{"compound": "InGaZnO4 (amorphous, quench rate = 270 K/ps)", "system": "O atom (neighbours Zn at 2.09 Å (which has 4 O), In at 2.11 Å (5 O), In at 2.19 Å (6 O), In at 2.22 Å (5 O); 2.65 Å from the defect) at an O vacancy (charge 0; the missing O was bonded to 2 In and 1 Ga; nearest metals Ga at 1.7 Å, In at 2.0 Å, In at 2.5 Å, Zn at 2.9 Å and In at 3.0 Å)", "method": "LAK on r2SCAN geometries", "remark": "such values missed their lab check; a learned potential made the glass; the sign means little, as η is near 1", "quadrupole coupling C_Q of ¹⁷O [MHz]": -2.30, "field-gradient asymmetry η": 0.99}